DFT results

With DFT (PBEsol), we obtain for HfTa3SiGe (space group C2) a V/N of 16.6 Å³ per atom. With DFT (PBEsol), we obtain for a neutral missing nickel atom (site 2 of 3) in Ni3Sb (space group I4/mmm, No. 139) (32-atom cell) a DOS within ~0.4 eV of E_F of 0.793 states/eV per atom. With DFT-LDA, we obtain for Ba5V5O14 (space group P-3m1, No. 164) a DOS within ~0.4 eV of E_F of 0.386 states/eV per atom, a spin polarisation near the Fermi level of 37.51 % and a largest atomic spin magnetic moment of 1.651 Bohr magnetons. With MS-PBEl, we obtain for the (100) facet of Ta2Au (space group Fmmm, No. 69) (9.1 Å film) (remark: doubtful: it includes the strain energy of another functional's geometry) an E_surf of 2.43 J/m^2. Calculations on ordered CdS0.25Se0.5Te0.25 (space group Pma2, No. 28) with HSE06 hybrid DFT yield an a of 8.751 Å, a b of 8.754 Å and a unit-cell parameter c of 6.168 Å. Calculations on a neutral missing antimony atom (4-fold site) in Sr2Ni4SnSb3 (space group P-4m2, No. 115) (30-atom cell) with r2SCAN-L yield a DOS within ~0.4 eV of E_F of 0.667 states/eV per atom. Calculations on BaMgBi2 (space group P4/nmm) with DFT (PBEsol) yield a V/N of 33.4 Å³ per atom. With HSE06 hybrid DFT, we obtain for the (11-20) facet of ordered Cd0.5Hg0.5S0.25Te0.75 (space group R3m, No. 160) (6.7 Å film) (remark: doubtful: it includes the strain energy of another functional's geometry) an E_surf of 0.18 J/m^2. With PBEsol+DMFT, we obtain for the (100) facet of CoPt4Ni4 (space group I4/mmm, No. 139) (4.0 Å film) a calculated energy gap of 0.00 eV. Calculations on a neutral missing aluminum atom (site 1 of 3) in CaAl3Ge (space group P1, No. 1) (25-atom cell) with DFT (PBEsol) yield a DOS within ~0.4 eV of E_F of 0.406 states/eV per atom. Calculations on YRh2Zn4 (space group P4_2/mnm, No. 136) with r2SCAN meta-GGA yield a DOS within ~0.4 eV of E_F of 0.413 states/eV per atom. Calculations on a neutral missing rhodium atom in YRhPtSi2 (space group I-4m2, No. 119) (25-atom cell, from the pure elements) with optPBE-vdW (remark: doubtful: it includes the strain energy of another functional's geometry) yield a ΔE_f of 1.53 eV.